compound & space group & case & method & result \\
\hline
Mg2PbMnO6 (magnesium lead manganese oxide) & No. 146 & neutral point defect V_Mg (site 2 of 2), 40-atom cell & DFT-HSE06 & calculated largest eigenvalue gap in the neighborhood of the Fermi level 1.560 eV; calculated occupied-unoccupied gap 0.278 eV; net spin magnetic moment per cell 10 μB; highest spin magnetic moment among all atomic sites 2.789 μB \\
NaRuPb2O6 & P21/c & (001) surface, 4.0 Å film & DFT-r2SCAN & mean distance to the closest neighbouring atom 1.977 Å; slab thickness between the outermost nuclei 3.482 Å; shortest interatomic distance 1.766 Å \\
PtNiAl2 intermetallic & No. 119 & point defect Ag_Pt, 1 in 9 & DFT-r2SCAN & cell length a 3.627 Å; lattice parameter c 8.070 Å; avg. dopant–NN distance (12 neighbors) 2.686 Å; ΔV_atom/V_atom 0.522 % \\
ScAg3Zn2 intermetallic & No. 194 & - & r2SCAN+D3(BJ)-ATM & electronic DOS in a window of about ±0.4 eV centered on the Fermi energy 0.472 states/eV per atom \\
Rb5AgAs2 (rubidium silver arsenide) & No. 166 & point defect Sn_As, 1 in 8 & DFT-PBEsol & net spin magnetic moment per cell 1 μB; highest spin magnetic moment among all atomic sites 0.179 μB \\
TiNb2Ru6Al3 intermetallic & No. 139 & neutral point defect V_Ru (next to 4 Al, 2 Nb and 2 Ti), 24-atom cell, from the pure elements & SevenNet-0 (machine-learned potential) & energy of formation 1.7 eV \\
Ti4SiBi2 & No. 140 & (101) slab, 4.4 Å film & DFT-r2SCAN & mean distance to the closest neighbouring atom 2.597 Å; slab thickness between the outermost nuclei 3.746 Å; shortest interatomic distance 2.415 Å \\
MgSc2Au intermetallic & No. 123 & neutral point defect Mg_Au, 32-atom cell & TM & electronic DOS in a window of about ±0.4 eV centered on the Fermi energy 0.756 states/eV per atom \\